First-principles data

## perovskite F3KMg (#221), (001) plane strained biaxially by +2%
GW (G₀W₀@LDA) results
theoretical minimum direct band gap: 11.75 eV

## InNa5S4 (#11)
WC results
theoretical minimum direct band gap: 2.037 eV